formula	space group	case	functional	remark	result
MoSiC2	P3m1	-	PBEsol	-	mean density of states in a window of roughly ±0.4 eV centred on EF 0.481 states/eV per atom
TaWTe₃S	-	atomically thin sheet	LDA	-	mean density of states in a window of roughly ±0.4 eV centred on EF 0.580 states/eV per atom
CoNi3Si8	P4/mmm	Fe substituting for Ni (site 2 of 2), 1 in 12	r2SCAN+rVV10	-	mean density of states in a window of roughly ±0.4 eV centred on EF 0.144 states/eV per atom
AgSe	F4̄3m	neutral Se monovacancy, 32 atoms/cell	PBE+D3(BJ)	-	mean density of states in a window of roughly ±0.4 eV centred on EF 0.787 states/eV per atom
Nb₃C₂I	P3̄m1	neutral C monovacancy, 24 atoms/cell	PBEsol	-	mean density of states in a window of roughly ±0.4 eV centred on EF 0.435 states/eV per atom
thiospinel cobalt(II,III) sulfide	-	-	RPBE	-	mean density of states in a window of roughly ±0.4 eV centred on EF 0.669 states/eV per atom
vanadium disilicide	P3₁12	Si-site As, 1 out of 18	r2SCAN	-	mean density of states in a window of roughly ±0.4 eV centred on EF 0.441 states/eV per atom
TiSnSe₄	P3̄m1	neutral Se monovacancy (next to 3 Ti), 24 atoms/cell	rev-vdW-DF2	-	mean density of states in a window of roughly ±0.4 eV centred on EF 0.398 states/eV per atom
ordered In₀.₅Ga₀.₅Te	R3̄m	In-site Ni, 1 out of 7	optB88-vdW	-	mean density of states in a window of roughly ±0.4 eV centred on EF 0.329 states/eV per atom
MoRu	P6̄m2	Mo-site Cr, 1 out of 18	PBEsol	-	mean density of states in a window of roughly ±0.4 eV centred on EF 0.959 states/eV per atom
SrZn₃Cu₂	P6/mmm	-	LDA	-	mean density of states in a window of roughly ±0.4 eV centred on EF 0.474 states/eV per atom
HfTaC₂	R3̄m	-	PBE	-	mean density of states in a window of roughly ±0.4 eV centred on EF 0.263 states/eV per atom
Ca2Mg3Si	R-3m	Sb substituting for Si, 1 in 4	PBE	-	mean density of states in a window of roughly ±0.4 eV centred on EF 0.614 states/eV per atom
ZrNbO₄	P4̄m2	-	PBE	doubtful	mean density of states in a window of roughly ±0.4 eV centred on EF 0.505 states/eV per atom
LiAg₂	P2/m	neutral Li monovacancy, 24 atoms/cell	r2SCAN	-	mean density of states in a window of roughly ±0.4 eV centred on EF 0.253 states/eV per atom
Fe₄Mn₃Pt	P4/mmm	-	PBE	-	mean density of states in a window of roughly ±0.4 eV centred on EF 1.304 states/eV per atom; electron spin polarization in an energy window around EF 19.04 %; largest local spin magnetic moment μ_spin 2.260 μ_B
Zr₃RuW₂Si₃	Amm2	-	PBE	-	mean density of states in a window of roughly ±0.4 eV centred on EF 0.589 states/eV per atom; electron spin polarization in an energy window around EF 0.11 %; largest local spin magnetic moment μ_spin 0.128 μ_B
TaMoS₂Se₂	P3m1	S-site Cl (next to 3 Mo), 25% Cl-doped, under -1.5% (0001) epitaxial strain	optB86b-vdW	doubtful: the average over energy may be far from the value at the Fermi level itself, and can even change the other way	mean density of states in a window of roughly ±0.4 eV centred on EF 0.541 states/eV per atom
ZnMn₂Se₄	Fd3̄m	-	PBEsol	-	mean density of states in a window of roughly ±0.4 eV centred on EF 0.557 states/eV per atom; electron spin polarization in an energy window around EF 18.11 %; largest local spin magnetic moment μ_spin 3.531 μ_B
Ni₃Cu₃Sn₂	P6̄m2	Cu-site Ag, 16.7% Ag-doped	PBEsol	-	mean density of states in a window of roughly ±0.4 eV centred on EF 0.536 states/eV per atom
cobalt metal	Fm3̄m	substitutional Ni, 12.5% Ni-doped	PBE	-	mean density of states in a window of roughly ±0.4 eV centred on EF 1.136 states/eV per atom; electron spin polarization in an energy window around EF -69.54 %; total spin magnetic moment of the cell 12.03 μ_B; largest local spin magnetic moment μ_spin 1.656 μ_B
TiZr₂N₃	P3̄m1	neutral Ti monovacancy, 24 atoms/cell	PBEsol	-	mean density of states in a window of roughly ±0.4 eV centred on EF 0.320 states/eV per atom
W₂NbS₄Se₂	Cm	S-site Cl (site 3 of 4), 8.33% Cl-doped	r2SCAN+rVV10+SOC	-	mean density of states in a window of roughly ±0.4 eV centred on EF 0.209 states/eV per atom
Hf₅ZrN₆	P2/m	N-site Cl (site 2 of 4), 1 out of 12	PBEsol	-	mean density of states in a window of roughly ±0.4 eV centred on EF 0.308 states/eV per atom
stumpflite (PtSb)	-	Pt-site Ga, 1 out of 16	PBE	-	mean density of states in a window of roughly ±0.4 eV centred on EF 0.483 states/eV per atom
TiTaSi₄	P2₁/m	neutral Ti monovacancy, 24 atoms/cell	PBE	-	mean density of states in a window of roughly ±0.4 eV centred on EF 0.312 states/eV per atom
WOs₂Al	Fm3̄m	-	optB86b-vdW	doubtful	mean density of states in a window of roughly ±0.4 eV centred on EF 0.654 states/eV per atom
B1 lanthanum monoarsenide	-	-	PBE	-	mean density of states in a window of roughly ±0.4 eV centred on EF 0.150 states/eV per atom
Pb₂TiNbO₆	P4/mmm	neutral O monovacancy (next to 2 Nb), 30 atoms/cell	PBEsol	-	mean density of states in a window of roughly ±0.4 eV centred on EF 0.287 states/eV per atom
Ni6CuAg2In3	P-6m2	-	PBEsol	-	mean density of states in a window of roughly ±0.4 eV centred on EF 0.731 states/eV per atom; energy relative to the composition-weighted average of Ni₂AgIn and Ni₂CuIn in their P6̄m2 forms -2.869 meV/atom
AlB₂As₂P	P3m1	neutral antisite B on the P sublattice (site 1 of 2), 48 atoms/cell	PBE	-	mean density of states in a window of roughly ±0.4 eV centred on EF 0.086 states/eV per atom
Zr3C2	R-3c	N substituting for C, 6.25% N	r2SCAN	-	mean density of states in a window of roughly ±0.4 eV centred on EF 0.574 states/eV per atom